Simulation summary

We ran r2SCAN+rVV10 on K_{Sb} in orthorhombic Sb₂Se₃ (on the 4c site with 6 Se neighbours at a mean 2.95 Å) and found that its nearest-neighbour distance dNN of K (neighbour: Se), charge 0 is 3.06 angstrom, its displacement of K from the lattice site in charge state 0 is 0.66 angstrom, its nearest-neighbour distance dNN of K (neighbour: Se), charge -2 is 3.10 angstrom and its displacement of K from the lattice site in charge state -2 is 0.45 angstrom.